Computed values

gamma-magnesium orthogermanate, neutral vacancy on the Ge sublattice (V_{Ge}), 28 atoms per supercell, pure elements as reference by MS2 (remark: doubtful: it includes the strain energy of another functional's geometry) => ΔEf 12.0 eV
Ga₅AlP₃As₃ (Pm, monoclinic), neutral F at an interstitial site (Fᵢ), 24 atoms per supercell, pure elements as reference by BLYP (remark: doubtful: it includes the strain energy of another functional's geometry) => ΔEf -1.7 eV
CdMg2ZnO4 (Pm), neutral Cd interstitial, 32-atom cell, from the pure elements by DFT-PBEsol => ΔEf 3.0 eV
PbGe (F-43m), neutral H interstitial, 32-atom cell, Ge-rich by DFT-PBE => ΔEf 0.8 eV